substitutional nitrogen impurity (N_O) in amorphous InGaZnO4 prepared by melt quenching at 3 K/ps, at an O site originally bonded to Ga at 1.88 Å, Zn at 2.02 Å, Zn at 2.10 Å, In at 2.29 Å, Fermi level at the conduction band minimum, against ½N2 and ½O2
functional: r²SCAN
remark: a learned potential made the glass; not checked against measurements, and a related check on crystals missed; one site in one model
formation energy in charge state -1: 3.96 eV

α-quartz silicon dioxide, Pt interstitial (Pt_i), charge -1, spin 1/2, about C1 symmetry, nucleus: O with 2 Si at 1.61 to 1.64 Å, 3.12 Å from the atom with the most spin
functional: HSE
remark: this charge is never the stable one
¹⁷O A-tensor eigenvalue of smallest magnitude: -34.6 MHz
intermediate-magnitude principal value of the ¹⁷O hyperfine tensor: -34.7 MHz
largest-magnitude principal value of the ¹⁷O hyperfine tensor: -42.8 MHz
A_iso^core(¹⁷O): 1.38 MHz